Computed values

formula; case; functional; remark; ¹⁷O quadrupole coupling constant (C_Q) [MHz]
non-crystalline In–Ga–Zn oxide with [In]:[Ga]:[Zn] = 3:1:1; "O atom (bonded to 3 In and 1 Zn; 3.53 Å from the defect) at an O vacancy (charge 0; the missing O was bonded to 3 In and 1 Ga; nearest metals In at 2.1 Å, In at 2.1 Å, Ga at 2.2 Å, In at 2.4 Å and In at 2.6 Å)"; HSE06 on r2SCAN geometries; "such values missed their lab check; a learned potential made the glass; it may ionize in a larger cell"; 2.65